DFT results

formula; symmetry; case; theory; remark; result
Cd2 Se1 Te1; R3m, rhombohedral; +2.4% biaxial strain in the (0001) plane, other dimensions held; PET-OMat-S+D3(BJ) (machine-learned potential); -; "energy relative to the unstrained cell 10.76 meV/atom; mean in-plane stress, positive in tension 2.173 GPa"
O5 Si1 W1; Pm, monoclinic; +0.5% biaxial strain in the (001) plane; MACE-MPA-0 (machine-learned potential); -; "energy relative to the unstrained cell 0.181 meV/atom; mean in-plane stress, positive in tension 0.413 GPa"
N5 Ti3 V2; Immm, orthorhombic; -1.5% uniaxial strain along [100]; GFN1-xTB (tight binding); -; "energy relative to the unstrained cell 1.307 meV/atom; uniaxial stress, positive in tension -3.803 GPa"
Cd1 O3 Zn2; Imm2, orthorhombic; +1.5% biaxial strain in the (001) plane, other dimensions held; PET-MAD-S 1.6 (machine-learned potential); -; "energy relative to the unstrained cell 4.879 meV/atom; mean in-plane stress, positive in tension 3.857 GPa"
matlockite (PbFCl); P4/nmm, tetragonal; -2% biaxial strain in the (100) plane; LDA; -; "energy relative to the unstrained cell 4.437 meV/atom; mean in-plane stress, positive in tension -1.910 GPa"
Cd2STe; P3m1; -0.5% uniaxial strain along [11-20]; Stillinger-Weber (force field); -; "energy relative to the unstrained cell 0.155 meV/atom; uniaxial stress, positive in tension -0.340 GPa"
In5 P2 Sb3; Imm2, orthorhombic; -1% uniaxial strain along [010]; GGA-PBEsol; -; "energy relative to the unstrained cell 0.673 meV/atom; uniaxial stress, positive in tension -0.688 GPa"
Co8 Ta3 Ti1; P-4m2, tetragonal; -2% biaxial strain in the (001) plane; GGA-PBEsol; doubtful; energy relative to the unstrained cell 13.92 meV/atom
Al2 Ga1 In3 Se6; -; isolated sheet, +0.75% biaxial strain in its plane; GGA-PBEsol; -; "energy relative to the unstrained cell 0.815 meV/atom; mean in-plane stress, positive in tension 0.582 N/m"
Ba1 O6 Sr1 Zr2; Amm2, orthorhombic; +2% biaxial strain in the (001) plane, other dimensions held; MACE-MPA-0 (machine-learned potential); -; "energy relative to the unstrained cell 12.63 meV/atom; mean in-plane stress, positive in tension 6.359 GPa"
C2 Nb1 Sc1; R-3m, rhombohedral; +1% biaxial strain in the (0001) plane; SevenNet-0 (machine-learned potential); -; "energy relative to the unstrained cell 2.759 meV/atom; mean in-plane stress, positive in tension 3.572 GPa"
InGa3Te2Se2; P3m1; -2.4% biaxial strain in the (0001) plane; SevenNet-0+D3(BJ) (machine-learned potential); -; "energy relative to the unstrained cell 7.719 meV/atom; mean in-plane stress, positive in tension -1.891 GPa"
HfSiO4; F-43m; -0.8% biaxial strain in the (001) plane; GGA-PBEsol; -; "energy relative to the unstrained cell 0.675 meV/atom; mean in-plane stress, positive in tension -0.589 GPa"
InGaN2; Pmc21; -1% uniaxial strain along [001]; GGA-PBE; -; energy relative to the unstrained cell 1.089 meV/atom
Cd1 Mg1 O8 Zn6; Cm, monoclinic; -0.5% biaxial strain in the (001) plane; MACE-MPA-0 (machine-learned potential); -; "energy relative to the unstrained cell 0.307 meV/atom; mean in-plane stress, positive in tension -0.763 GPa"
InAlSb2; P-4m2; -0.5% uniaxial strain along [100]; PET-MAD-S 1.6 (machine-learned potential); -; "energy relative to the unstrained cell 0.158 meV/atom; uniaxial stress, positive in tension -0.314 GPa"
Ge2 Nb1 O8 Sc1; I-4, tetragonal; +2% uniaxial strain along [001]; GGA-PBEsol; -; "energy relative to the unstrained cell 2.663 meV/atom; uniaxial stress, positive in tension 4.508 GPa"
O4 Ta1 V1; Cmmm, orthorhombic; -0.8% biaxial strain in the (001) plane; MACE-MPA-0 (machine-learned potential); -; "energy relative to the unstrained cell 1.291 meV/atom; mean in-plane stress, positive in tension -2.276 GPa"
Co1 Ni4 Si10; I4/mmm, tetragonal; +2% biaxial strain in the (001) plane; GFN1-xTB (tight binding); -; "energy relative to the unstrained cell 1.702 meV/atom; mean in-plane stress, positive in tension 0.813 GPa"
Cd1 S4 Sn3; R-3m, rhombohedral; +3% uniaxial strain along [0001], other dimensions held; PET-MAD-S 1.6 (machine-learned potential); -; "energy relative to the unstrained cell 5.883 meV/atom; uniaxial stress, positive in tension 2.612 GPa"
Mg1 O2 Zn1; Pmn21, orthorhombic; -2.4% uniaxial strain along [001], other dimensions held; PET-MAD-S 1.6 (machine-learned potential); -; "energy relative to the unstrained cell 3.630 meV/atom; uniaxial stress, positive in tension -4.066 GPa"
51R-silicon carbide; R3m, rhombohedral; +1.5% uniaxial strain along [0001]; GGA-PBEsol; -; "energy relative to the unstrained cell 3.799 meV/atom; uniaxial stress, positive in tension 7.795 GPa"
NbCrN2; Pmm2; +2.4% uniaxial strain along [001]; CHGNet 0.3.0 (machine-learned potential); -; "energy relative to the unstrained cell 3.540 meV/atom; uniaxial stress, positive in tension 4.563 GPa"
Sn2S3Se; Cm; +2.4% biaxial strain in the (100) plane, other dimensions held; PBE+D3(BJ); -; "energy relative to the unstrained cell 11.65 meV/atom; mean in-plane stress, positive in tension 3.211 GPa"